Simulation summary

Task: estimate the GGA-PBEsol result for a neutral V_Ge center (site 1 of 7) in Ge7Si5 (space group Pm, no. 6) (24-atom supercell, Ge-rich conditions).
Answer: defect formation enthalpy ΔH_f 2.7 eV

Task: estimate the r²SCAN result for a neutral V_Ga center in Sc6NiGa2 (space group P-62m, no. 189) (27-atom simulation cell) (remark: doubtful).
Answer: N(E) within ~0.4 eV of E_F 0.766 states/eV per atom, DOS spin polarization near E_F 35.41 %, net spin magnetisation per cell 10.66 μ_B and largest on-site spin moment 0.485 μ_B

Q: What does GGA-PBEsol give for NaTl2CrCl6(10-10) surface (space group P-3m1, no. 164) (d_slab = 17.9 Å)?
A: The CBM depth below vacuum is 4.1 eV.

Task: estimate the r²SCAN result for ordered Al0.5Ga1.5Ge2O7 (space group P1, no. 1).
Answer: formation energy -2.1 eV atom⁻¹

Task: estimate the r²SCAN result for a neutral V_Cu center (next to 1 Ca, 12 Cu and 1 Si) in CaCu11Si (space group P-1, no. 2) (26-atom simulation cell).
Answer: N(E) within ~0.4 eV of E_F 0.312 states/eV per atom

Q: What does HISS+SOC give for Al3B2P4As (space group Cm)?
A: The theoretical direct band gap is 1.753 eV.

Q: What does HSE give for HfZrN(11-20) surface (space group P3m1, no. 156) (d_slab = 14.5 Å)?
A: The theoretical energy gap is 0.0 eV.

Task: estimate the r²SCAN result for HfCu2Si2(100) surface (space group I4/mmm, no. 139) (d_slab = 5.5 Å).
Answer: electron work function 4.6 eV

Task: estimate the HSE result for a two-dimensional structure of MnGeS4 (space group C2/m, no. 12) (2-layer slab).
Answer: largest on-site spin moment 3.375 μ_B

Q: What does HSE give for Zr6GaBi2 (space group P-62m)?
A: The N(E) within ~0.4 eV of E_F is 0.317 states/eV per atom.

Q: What does HISS give for Co3PdNi6(010) surface (space group P21/m, no. 11) (d_slab = 5.2 Å)?
A: The net magnetization is 1.2 μB per atom.

Task: estimate the HSE result for a (11-20)-oriented film of Ta2VC2 (roughly 9 angstroms thick, using the ordered phase's crystallographic axes, outermost tantalum atoms replaced by hafnium).
Answer: N(E) within ~0.2 eV of E_F 0.257 states/eV per atom

Task: estimate the mBEEF result for HfPdSi (space group P21/m, no. 11).
Answer: N(E) within ~0.4 eV of E_F 0.291 states/eV per atom

Q: What does MEAM (force field) give for Ag5Cu(010) surface (space group Amm2, no. 38) (d_slab = 7.0 Å)?
A: The surface energy per unit area is 0.9 J/m^2.

Q: What does HSE give for orthorhombic perovskite ScVO3?
A: The largest on-site spin moment is 1.616 μ_B.

Q: What does MS0 give for a Sn_Si center in CaZnSi (space group P63/mmc, no. 194) (25% Sn substitution)?
A: The N(E) within ~0.4 eV of E_F is 0.266 states/eV per atom.